Calculated properties

SrMg5Zn3 (Cmcm); r²SCAN; Zn 3d orbital occupancy per atom: 10; normalized first moment of the occupied Zn 3d projected density of states about E_F: -7.42 eV
Cr2GeVS6 (R3); r²SCAN; average volume per atom: 17.5 Å³/atom
BaBi15Ti12O48 (P1); r²SCAN; calculated band gap with SOC: 0.23 eV
AcFe2PaO8 (I-4m2, No. 119); r2SCAN+U; θ_CW: -0.18 K